First-principles data

crystal	symmetry	system	theory	remark	result
Ge₉C	#160	Ga-on-Ge substitution (site 8 of 9), 1 of 36 replaced	DFT-r2SCAN	-	electronic density of states near the Fermi level (within about 0.4 eV) 0.098 states/eV per atom
Ir₃Te₈	#148	Se-on-Te substitution (4-fold site), 1 of 32 replaced	r2SCAN+SOC	-	electronic density of states near the Fermi level (within about 0.4 eV) 0.324 states/eV per atom
TiSn₃NbS₁₀	#156	neutral S vacancy (site 8 of 10), 45-site supercell	DFT (LDA)	-	electronic density of states near the Fermi level (within about 0.4 eV) 0.312 states/eV per atom
ScPd₉Ag₂	#123	-	DFT-HSE06	-	electronic density of states near the Fermi level (within about 0.4 eV) 0.578 states/eV per atom
Mg₄Rh₂AuCu	#166	neutral Mg vacancy (8-fold site), 32-site supercell	DFT-r2SCAN	-	electronic density of states near the Fermi level (within about 0.4 eV) 0.351 states/eV per atom
WCr	#221	vanadium-on-W substitution, with 6.25% vanadium	DFT-HSE06	-	electronic density of states near the Fermi level (within about 0.4 eV) 0.341 states/eV per atom
MnFe3B4	Pmm2	Ru substituting for Fe (site 3 of 3), 1 in 12	DFT-HSE06	-	electronic density of states near the Fermi level (within about 0.4 eV) 0.236 states/eV per atom; spin polarization around the Fermi energy -28.31 %; total magnetic moment per cell 36.08 μ_B; highest spin moment of any atom 2.932 μ_B
güggenite (MgCu₂O₃)	-	N-on-O substitution (5-fold site), with 8.33% nitrogen	AM05	-	electronic density of states near the Fermi level (within about 0.4 eV) 0.346 states/eV per atom
La₂Ir₄GaSi₃	#21	-	DFT-HSE06	-	electronic density of states near the Fermi level (within about 0.4 eV) 0.451 states/eV per atom
Mn₃Cr₄Fe₃CoSi₅	#160	-	DFT-r2SCAN	doubtful	electronic density of states near the Fermi level (within about 0.4 eV) 0.291 states/eV per atom; spin polarization around the Fermi energy 83.64 %; highest spin moment of any atom 3.337 μ_B; mixing enthalpy with respect to R3m Mn₃Cr₅Fe₃Si₅ and R3m Mn₃Fe₃Co₅Si₅ -11.81 meV atom⁻¹
HfTa2Nb3N6	P-6m2	-	DFT-r2SCAN	-	electronic density of states near the Fermi level (within about 0.4 eV) 0.213 states/eV per atom
TiNbMoGa	#99	-	r2SCAN+SOC	-	electronic density of states near the Fermi level (within about 0.4 eV) 0.478 states/eV per atom
BaGaP₂O₈	#147	Sb-on-P substitution, 1 of 6 replaced	DFT-PBEsol	-	electronic density of states near the Fermi level (within about 0.4 eV) 0.695 states/eV per atom
Hf₃RuCu₂	#123	neutral Ru antisite on the Cu site, 24-site supercell	DFT-PBEsol	-	electronic density of states near the Fermi level (within about 0.4 eV) 0.729 states/eV per atom
Si6C5Ge	Pm	neutral Si vacancy (site 1 of 6), 24-atom cell	r2SCAN-L	doubtful: the average over energy may be far from the value at the Fermi level itself, and can even change the other way	electronic density of states near the Fermi level (within about 0.4 eV) 0.059 states/eV per atom
TiNbWN3	P3m1	neutral N vacancy (next to 3 Nb and 3 W), 24-atom cell	LAK	-	electronic density of states near the Fermi level (within about 0.4 eV) 0.463 states/eV per atom
Ba11Sr3	C2/m	-	BEEF-vdW	-	electronic density of states near the Fermi level (within about 0.4 eV) 1.829 states/eV per atom
Ru₂PtNiAl₄	#99	In-on-Ru substitution (14-fold site), 1 of 8 replaced	r2SCAN+rVV10	-	electronic density of states near the Fermi level (within about 0.4 eV) 0.301 states/eV per atom
Mg₄Pt₂PdAu	#166	neutral Au vacancy, 32-site supercell	DFT-PBEsol	-	electronic density of states near the Fermi level (within about 0.4 eV) 0.337 states/eV per atom
CoO₂	-	Pd-on-Co substitution in a sheet, 1 of 12 replaced	BEEF-vdW	-	electronic density of states near the Fermi level (within about 0.4 eV) 0.733 states/eV per atom; spin polarization around the Fermi energy -66.20 %; total magnetic moment per cell 11 μ_B; highest spin moment of any atom 0.751 μ_B
Mg3Ru3Ga2B	P31m	Hg substituting for Ga, 1 in 6	DFT-HSE06	-	electronic density of states near the Fermi level (within about 0.4 eV) 0.427 states/eV per atom
Ti₃Zn₃N	#227	Cd-on-Zn substitution (12-fold site), 1 of 12 replaced	DFT (LDA)	-	electronic density of states near the Fermi level (within about 0.4 eV) 0.716 states/eV per atom
MoMnGaC	P63mc	-	DFT-r2SCAN	-	electronic density of states near the Fermi level (within about 0.4 eV) 0.465 states/eV per atom; spin polarization around the Fermi energy -25.62 %; highest spin moment of any atom 2.418 μ_B
SrMg2Cu2Sn2	R-3m	-	SG4	-	electronic density of states near the Fermi level (within about 0.4 eV) 0.238 states/eV per atom
Sc₂IrAl	#225	neutral Al vacancy, 32-site supercell	r2SCAN+SOC	-	electronic density of states near the Fermi level (within about 0.4 eV) 0.405 states/eV per atom
HfZrCo₂Ni₂In₂	#115	-	HSE12s	-	electronic density of states near the Fermi level (within about 0.4 eV) 0.258 states/eV per atom; spin polarization around the Fermi energy -29.19 %; highest spin moment of any atom 1.979 μ_B
WSnS₄	#1	-	optB88-vdW	-	electronic density of states near the Fermi level (within about 0.4 eV) 0.448 states/eV per atom
Sc₃BiN	#166	-	HSEsol	-	electronic density of states near the Fermi level (within about 0.4 eV) 0.669 states/eV per atom
MgCr4S8	R-3m	Ti substituting for Cr (site 2 of 2), 1 in 8	HISS	-	electronic density of states near the Fermi level (within about 0.4 eV) 0.152 states/eV per atom; spin polarization around the Fermi energy 70.59 %; total magnetic moment per cell 18 μ_B; highest spin moment of any atom 3.035 μ_B
Pt₅SSe₄Te₅	#156	neutral interstitial Cu atom, 45-site supercell	DFT-r2SCAN	-	electronic density of states near the Fermi level (within about 0.4 eV) 0.364 states/eV per atom
Cr₃Se₄	#2	neutral Se vacancy (4-fold site), 28-site supercell	DFT-PBEsol	-	electronic density of states near the Fermi level (within about 0.4 eV) 0.477 states/eV per atom; spin polarization around the Fermi energy -0.77 %; total magnetic moment per cell 0.133 μ_B; highest spin moment of any atom 2.985 μ_B
MnFePtNi	#44	-	DFT-PBEsol	-	electronic density of states near the Fermi level (within about 0.4 eV) 1.297 states/eV per atom; highest spin moment of any atom 2.711 μ_B